DFT results

Hf(HF)(NH)F adsorbed on the Hf/N-terminated HfN(100) surface | rev-vdW-DF2 (remark: some starts fell apart, so it may be short-lived) | d(Hf–N) in the adsorbate: 1.97 angstrom | d(N–H) in the adsorbate: 1.02 angstrom